DFT results

reactant complex of the gas-phase reaction Mo(cyclo[CH2CHCHCHCHCHCH])(CO)2 + Si(NH2)(OSiH3)3 → MoH(NHSi(OSiH3)3)(cyclo[CH2CHCHCHCHCHCH])(CO)2, singlet; second reactant: a molecular model of an amino group on oxide; surface modeled: silicon oxynitride by PBE0-D3(BJ)//ωB97X-D3(BJ) (remark: not checked against measurements) -> H − H(separated reactants) at 298 K -122.6 kJ mol⁻¹
the reaction CH3CH(CH3)OH* → CH3C(CH3)OH* + H* on Mo(110) precovered with 1.8 CH2CHCHCH2 per nm², 1.12 nm² cell by rev-vdW-DF2 (remark: the layer has a lower arrangement that the search missed) -> d_TS(C-H), breaking bond 1.50 angstrom, magnitude of the TS imaginary frequency with the slab atoms held fixed 1080 1/cm, transition-state net Bader charge of the adsorbate -0.42 e, ΔE_ZPE‡ for the forward reaction -0.19 eV